Calculated properties

HSE06 run on α-quartz SiO2 (P3221), C on O's site next to P on Si's site, charge +1, spin 1, about C1 symmetry, nucleus: P with 3 O at 1.53 Å and 1 C at 1.71 Å, part of the defect, 1.71 Å from the atom with the most spin (remark: the isotropic part lacks core polarization) finished: isotropic ³¹P hyperfine coupling constant = -68.8 MHz, ³¹P anisotropic hyperfine coupling constant b (A∥ = a + 2b) = -5.15 MHz
DD-PBE0 on HSE06 geometries run on cubic InP (F-43m), indium self-interstitial (In_i), charge +2, spin 1/2, about Td symmetry, nucleus: P with 4 In at 2.54 to 2.57 Å, 6.46 Å from the atom with the most spin, mean of 12 alike (remark: the isotropic part lacks core polarization) finished: isotropic ³¹P hyperfine coupling constant = 15.4 MHz, ³¹P anisotropic hyperfine coupling constant b (A∥ = a + 2b) = 3.86 MHz